1. interstitial hydrogen near the interface between amorphous ZrO2 and the underlying amorphous Al2O3, amorphous ZrO2 layer, 3.3 Å away from interface 1, bonded to 1 oxygen when the charge is +1 and to 2 zirconium when it is -1: r²SCAN (remark: one site in one model; a metastable level in HSE06; the same calculation in HSE06 missed its lab check) 0/-1 CTL referenced to the VBM of amorphous ZrO2 1.27 eV